According to RPBE//rev-vdW-DF2, the reaction Co(acac)2* → Co(acac)* + acac* on Si-terminated CoSi2(111) precovered with 5.4 Cl per nm² (1.49 nm² cell, acac: acetylacetonate) (remark: a lower path may have been missed; DFT didn't follow the whole path) has an ETS − EIS, with the adsorbed reactant as initial state of 0.17 eV and a transition-state energy referenced to the vapor-phase reactant of 0.23 eV.
According to RPBE//rev-vdW-DF2, loss of one H atom from adsorbed CH₃CCHCCH₃ to the surface, forming CH₃CCHCCH₂* and H*, on Al-terminated NiAl(100) has an ETS − EIS, with the adsorbed reactant as initial state of 1.31 eV.
According to optB88-vdW//rev-vdW-DF2, the reaction Al(CH3CH(CH2)CH3)(Me-amd)* → Al(CH3CH(CH2)CH3)* + Me-amd* on Al-terminated Ni2Al3(10-11) (Me-amd: N,N'-dimethylacetamidinate) (remark: the same calculation in rev-vdW-DF2 missed its lab check; DFT didn't follow the whole path) has an ETS − EIS, with the adsorbed reactant as initial state of 0.89 eV.
According to r2SCAN+rVV10//rev-vdW-DF2, NH₃(ads) → NH₂(ads) + H(ads) on Rh(211) at a Cl precoverage of 5.6 nm⁻² (1.07 nm² cell) (remark: the same calculation in rev-vdW-DF2 missed its lab check on clean surfaces' barriers; the barrier may be too high, as the path starts above the reactants' lowest state; the layer rearranges into a higher form than its reference, and a lower one may exist; the slab's lower magnetic state isn't used) has an ETS − EIS, with the adsorbed reactant as initial state of 1.68 eV, a transition-state energy relative to the separately adsorbed products of 1.12 eV and a transition-state destabilisation relative to the clean surface, both energies referenced to the gas (positive = less stable) of 0.54 eV.
At the optB88-vdW//rev-vdW-DF2 level, the reaction Ir(C2H4)2(acac)* → Ir(C2H4)2* + acac* on Ir(111) precovered with 5.6 NH per nm² (1.61 nm² cell, acac: acetylacetonate) (remark: the same calculation in rev-vdW-DF2 missed its lab check on clean surfaces' barriers; the layer has a lower arrangement that the search missed; the search may have missed a lower arrangement of the layer) shows an ETS − EIS, with the adsorbed reactant as initial state of 0.47 eV, a transition-state energy referenced to the vapor-phase reactant of -0.94 eV and a transition-state destabilisation relative to the clean surface, both energies referenced to the gas (positive = less stable) of 1.08 eV.
At the RPBE//rev-vdW-DF2 level, the loss of one O atom from adsorbed MoO₂Cl₂ to the Mo(110) surface, leaving MoOCl₂* and O*, at a CH₃ precoverage of 3.6 per nm² (1.12 nm² cell) shows an ETS − EIS, with the adsorbed reactant as initial state of 0.02 eV.
At the rev-vdW-DF2 level, the reaction Ru(C6H6)(chd)* → Ru(chd)* + C6H6* on Al-terminated RuAl(100) precovered with 16.1 H per nm² (1.61 nm² cell, chd: 1,3-cyclohexadiene) (remark: this method missed its lab check on clean surfaces' barriers; DFT didn't follow the whole path) shows an ETS − EIS, with the adsorbed reactant as initial state of 1.29 eV.
At the r2SCAN+rVV10//rev-vdW-DF2 level, the reaction Hf(CH3)2(Cp)* → Hf(CH3)2* + (Cp)* on Si-terminated HfSi(210) (axes b < c < a) (remark: the same calculation in rev-vdW-DF2 missed its lab check; DFT didn't follow the whole path) shows an ETS − EIS, with the adsorbed reactant as initial state of 1.57 eV.